Compound	Space group	System	Theory	Remark	Result
low quartz (SiO$_{2}$)	-	Ir dopant on a Si site (IrSi), net magnetization 0 μB (q = +1), 1 μB (q = 0), metastable geometry for q = 0	DD-r²SCAN	a lower electronic state was found; such values missed their lab check	relaxation energy (charge +1, from the geometry of charge 0) 1.40 eV; Huang Rhys factor (charge +1, from the geometry of charge 0) 52; effective phonon energy (charge +1, along the +1/0 configuration coordinate) 22 meV; relaxation energy (charge 0, from the geometry of charge +1) 1.67 eV; Huang Rhys factor (charge 0, from the geometry of charge +1) 51; effective phonon energy (charge 0, along the +1/0 configuration coordinate) 28 meV
c-Si	-	substitutional Y impurity (YSi), N↑ − N↓ equivalent to 1 μB at q = 0 and 0 μB at q = -1	HISS	such values missed their lab check	relaxation energy (charge 0, from the geometry of charge -1) 0.13 eV; Huang Rhys factor (charge 0, from the geometry of charge -1) 11; effective phonon energy (charge 0, along the 0/-1 configuration coordinate) 12 meV; relaxation energy (charge -1, from the geometry of charge 0) 0.11 eV; Huang Rhys factor (charge -1, from the geometry of charge 0) 7.2; effective phonon energy (charge -1, along the 0/-1 configuration coordinate) 16 meV
monoclinic HfO$_{2}$	-	P dopant on a Hf site (PHf), net magnetization 0 μB (q = +1), 1 μB (q = 0), metastable geometry for q = 0	DFT-r2SCAN	one charge is never the lowest (negative U); such values missed their lab check	relaxation energy (charge +1, from the geometry of charge 0) 1.17 eV; Huang Rhys factor (charge +1, from the geometry of charge 0) 37; effective phonon energy (charge +1, along the +1/0 configuration coordinate) 26 meV; effective phonon energy (charge 0, along the +1/0 configuration coordinate) 23 meV
zinc-blende Si$_{0.5}$Ge$_{0.5}$	No. 216	complex of the Si vacancy and a B dopant on a Ge site (VSi–BGe), ordered compound, not a random alloy, M$_{tot}$(q = -1) = 2 μB, M$_{tot}$(q = -2) = 1 μB	DFT-r2SCAN	the spin is unsure; the pair isn't bound at some charges; such values missed their lab check	relaxation energy (charge -1, from the geometry of charge -2) 0.13 eV; Huang Rhys factor (charge -1, from the geometry of charge -2) 9.2; effective phonon energy (charge -1, along the -1/-2 configuration coordinate) 14 meV; relaxation energy (charge -2, from the geometry of charge -1) 0.05 eV; Huang Rhys factor (charge -2, from the geometry of charge -1) 3.8; effective phonon energy (charge -2, along the -1/-2 configuration coordinate) 13 meV
wurtzite GaN	P63mc	Os on Ga's site, net spin 1 μB at charge +2 and 0 μB at charge +1	DFT-HSE06	such values missed their lab check	relaxation energy (charge +2, from the geometry of charge +1) 0.51 eV; Huang Rhys factor (charge +2, from the geometry of charge +1) 10; effective phonon energy (charge +2, along the +2/+1 configuration coordinate) 41 meV; relaxation energy (charge +1, from the geometry of charge +2) 0.52 eV; Huang Rhys factor (charge +1, from the geometry of charge +2) 11; effective phonon energy (charge +1, along the +2/+1 configuration coordinate) 41 meV
beta-Si3N4	P63/m	interstitial C, net spin 1 μB at charge +1 and 2 μB at charge 0, in a metastable form at charge +1	DFT-HSE06	such values missed their lab check	relaxation energy (charge 0, from the geometry of charge +1) 2.72 eV
ordered Hf$_{0.5}$Zr$_{0.5}$O$_{2}$	No. 7	Y dopant on a Hf site (YHf), net magnetization 2 μB (q = +1), 1 μB (q = 0), metastable geometry for q = 0	DFT-HSE06	the same atoms are lower as another defect; from an extrapolated curve; such values missed their lab check	relaxation energy (charge +1, from the geometry of charge 0) 1.00 eV; Huang Rhys factor (charge +1, from the geometry of charge 0) 30
4H-SiC	-	complex of the C vacancy and a Ti dopant on a Si site (VC–TiSi), C_h–Si_k site pair, total magnetization 1 μ_B (q = -1) and 0 μ_B (q = -2)	HISS	such values missed their lab check	relaxation energy (charge -1, from the geometry of charge -2) 0.47 eV; Huang Rhys factor (charge -1, from the geometry of charge -2) 8.5; effective phonon energy (charge -1, along the -1/-2 configuration coordinate) 50 meV; relaxation energy (charge -2, from the geometry of charge -1) 0.47 eV; Huang Rhys factor (charge -2, from the geometry of charge -1) 8.2; effective phonon energy (charge -2, along the -1/-2 configuration coordinate) 52 meV